Simulation summary

crystal & case & method & remark & ΔE$_{ads}$ of the pre-reaction complex (negative when bound) [eV] & energy of reaction ΔE$_r$ (reactants and products both separated) [eV] & reaction energy ΔE at the best site sampled, with reactants and products at infinite separation [eV] & energy change on going from infinitely separated reactants to surface-bound products, before any desorb [eV] & energy of desorption of the volatile reaction product [eV] \\
\hline
hydroxylated α-cristobalite SiO$_2$(101) (single silanols, 4.9 OH/nm²) & reaction O-H* + ZrBr4 → O-ZrBr3* + HBr (first ligand exchange), simulation cell of area 1.63 nm² & r2SCAN+rVV10 & not checked against measurements & -1.10 & -0.43 & -0.58 & -0.71 & 0.28 \\